- La6Sn2NO (#225), P_N center, substitution level 1/4: PET-OMAD-S (machine-learned potential) energy of substitution 1.40 eV
- K4Cu2SbBi (Amm2): DFT (PBEsol) incompressibility 19 GPa
- RbLiCd3O4 (#8), neutral Li_Cd center (site 3 of 3), 27-atom supercell, referenced to the pure elements: TM (remark: doubtful: it includes the strain energy of another functional's geometry) E_form -0.06 eV
- CoPd5 (#65), (100) slab, film thickness 3.8 Å: HSE06 hybrid DFT net magnetic moment μ 0.59 μ_B/atom
- BiO2 (P-1), Ir substituting for Bi (6-fold site), 1 in 12: r2SCAN meta-GGA net spin magnetisation per cell 2 μB, largest atomic spin magnetic moment 0.919 μB
- Mg2LaZn3 (#191), Ni_Zn center, substitution level 1/18: DFT (PBEsol) DOS near EF (about ±0.4 eV) 0.487 states/eV per atom
- Al4AsPSb2 (#10): r2SCAN meta-GGA V/N 20.1 Å³ per atom
- Mg3SiGe (#26): PET-OMAD-S (machine-learned potential) V/N 19.3 Å³ per atom
- AlBiS2 (#13), (010) slab, film thickness 10.5 Å: rev-vdW-DF2 DOS near EF (about ±0.2 eV) 0.108 states/eV per atom
- HfZrPd2Cu2Al2 (#115), Zn_Al center (site 1 of 2), substitution level 1/8: r2SCAN meta-GGA unit-cell parameter a 4.451 angstrom, lattice constant c 6.316 angstrom, average distance from the dopant site to its 8 nearest neighbors 2.743 angstrom, relative change in volume per atom -0.173 %
- BaAuSbSe3 (P21/m), (010) surface, 6.1 Å film: PET-MAD-S 1.6 (machine-learned potential) γ_surf 0.42 J m⁻²
- Cu2SiS3 (#36), Sn_Cu center, substitution level 1/12: r2SCAN meta-GGA energy of substitution 2.64 eV
- Ta2Mn3Si (#194): DFT (PBEsol) polycrystalline transverse sound velocity 3.224 km s⁻¹, Debye temperature derived from elastic moduli 456.2 K
- Ga6AlAs6Sb (#160), neutral Sb_i center, supercell size: 42 atoms: HSE06 hybrid DFT calculated HOMO-LUMO gap 0.000 eV
- PdAuBi6 (#148), neutral Bi_Au center, supercell size: 32 atoms: TM DOS near EF (about ±0.4 eV) 0.533 states/eV per atom
- MnPd2Ga, film with its surfaces parallel to the (100) planes, ~8 Å slab cut parallel to the {110} planes of the tetragonal parent structure: HSE06 hybrid DFT net magnetic moment μ 1.19 μ_B/atom
- FeCo2PtNi4 (#123), Ag_Pt center, substitution level 1/4: r2SCAN+rVV10 DOS near EF (about ±0.4 eV) 0.759 states/eV per atom, spin polarization near the Fermi level -64.16 %, net spin magnetisation per cell 40.24 μB, largest atomic spin magnetic moment 3.137 μB
- CrAl4, film with its surfaces parallel to the (101) planes, ~12 Å slab cut parallel to the {215} planes of the tetragonal parent structure: r2SCAN meta-GGA DOS near EF (about ±0.2 eV) 0.463 states/eV per atom, spin polarization near the Fermi level -28.35 %, largest atomic spin magnetic moment 3.324 μB
- CdZn2Te3 (#36), (100) slab, film thickness 19.7 Å: DFT (PBEsol) γ_surf 0.28 J m⁻²
- CaAlSi (I41md): r2SCAN meta-GGA V/N 22.0 Å³ per atom
- Pt2TeSe (#187): SCAN (remark: doubtful: it includes the strain energy of another functional's geometry) excess enthalpy over a mechanical mixture of P63/mmc PtTe and P63/mmc PtSe -3.194 meV atom⁻¹
- Ba3IrC3N3 (#176), (0001) slab, film thickness 5.7 Å: HSE06 hybrid DFT calculated Eg 0.76 eV
- In2AlP3 (#8), (010) slab, film thickness 6.1 Å: DFT (PBEsol) E_vac − E_CBM 4.95 eV
- Ca8BiAs3O2 (#38): SevenNet-l3i5+D3(BJ) (machine-learned potential) E_form -1.73 eV atom⁻¹
- CoCu3 (#12): r2SCAN meta-GGA minimum distance between any two atoms 2.485 angstrom
- Cs2AgBiI5Br (I4mm): DFT (PBEsol) (remark: doubtful: the cell and its end members may not have kept one structure) excess enthalpy over a mechanical mixture of Fm-3m Cs2AgBiBr6 and Fm-3m Cs2AgBiI6 3.869 meV atom⁻¹
- Co3Ga2Ge2 (#71), Rh_Co center (8-fold site), dopant: Rh, 16.7%: N12 DOS near EF (about ±0.4 eV) 0.552 states/eV per atom, spin polarization near the Fermi level -0.54 %, net spin magnetisation per cell 1.352 μB, largest atomic spin magnetic moment 0.366 μB
- WMo2VSe8 (Pmm2): HSE06 hybrid DFT DOS near EF (about ±0.4 eV) 0.248 states/eV per atom
- B2CS (#122), (110) slab, film thickness 5.8 Å: HSE06 hybrid DFT ionization potential (IP) 5.72 eV
- Bi2Pd (#225): DFT (PBEsol) DOS near EF (about ±0.2 eV) 0.367 states/eV per atom, Fermi-surface average of vF 8.214 10⁵ m/s
- MoCoNi2Si5 (#44), (010) slab, film thickness 3.8 Å: optPBE-vdW DOS near EF (about ±0.2 eV) 0.768 states/eV per atom
- FeNbF6 (Fm-3m), neutral Fe vacancy, 32-atom cell: r2SCAN meta-GGA avg. 1NN radial relaxation around the defect (+ outward, − inward) 0.129 angstrom, largest atomic shift in the host crystal 0.129 angstrom